Calculated properties

MACE-MPA-0+D3(BJ) (machine-learned potential) gives MgCdGa4O8 (F-43m, cubic) a formation energy of -2.10 eV/atom.